DFT results

1. Ba2O (space group P-3m1), (11-21) surface plane: r2SCAN+rVV10 work function 2.5 eV